First-principles data

When a neutral Mg antisite on the In site in intermetallic MgIr₂In (Fm3̄m, no. 225) (32-atom cell) is calculated with PBEsol, the density of states within about 0.4 eV of the Fermi level is 0.449 states/eV per atom.
We ran SCAN on Ga₂Se₂S₃ (Cm, no. 8) (remark: doubtful: it includes the strain energy of another functional's geometry) and found that its energy of mixing from Ga2Se5 and Ga2S5 in the I4/m structure is -64.23 meV/atom.
When a neutral vacancy on the Rh sublattice in intermetallic RhPt₃Pd₃ (R3̄, no. 148) (28-atom cell, from the pure elements) is calculated with PET-OMat-S (machine-learned potential), the formation energy is 0.88 eV.
When the (110) Li₂SiO₃ surface (Cmc2₁, no. 36) (9.3 Å film) is calculated with rigid-ion Morse (force field), the surface energy is 0.99 J/m2.